ordered Sn0.2Si0.8C in P3m1 was studied in DFT (PBEsol), where its hole mass (harmonic mean over directions) equals 0.601 m_e. In the lab, unstrained Si (Fd-3m) shows a hole mass of 0.5 m_e (density-of-states). open-framework Si (Si24) in Cmcm (ε_biax = -3% in the (100) plane) was studied in r2SCAN+rVV10, where its hole mass (harmonic mean over directions) equals 0.295 m_e, its energy relative to the unstrained cell equals 25.95 meV/atom and its mean in-plane stress, positive in tension equals -6.616 GPa. HfO8Si3 in C2 (uniaxially strained by +1.6% along [001]) was studied in DFT (PBE) (remark: doubtful), where its hole mass (harmonic mean over directions) equals 2.086 m_e. NaO6ScSe2 in Pnma (shear strain of +2.25% between the [010] and [100] directions) was studied in DFT (PBEsol) (remark: doubtful: the cell isn't fully relaxed), where its hole mass (harmonic mean over directions) equals 1.798 m_e, its energy relative to the unstrained cell equals 0.428 meV/atom and its shear stress equals 0.397 GPa. Within rev-vdW-DF2, AlB2N3 in Fmm2 is found to have a hole mass (harmonic mean over directions) of 1.109 m_e. AlBiLa2O6 in P-6m2 (in the unit cell of La2YAlO6) was studied in DFT (r2SCAN), where its hole mass (harmonic mean over directions) equals 1.017 m_e. Within DFT (PBEsol), BiRb3 in Fm-3m (at 2 GPa) is found to have a hole mass (harmonic mean over directions) of 0.687 m_e. Within DFT (PBEsol), Cu2GaSe4V in I-4 (remark: doubtful: the gap is so narrow that the bands may be inverted) is found to have a hole mass (harmonic mean over directions) of 1.016 m_e.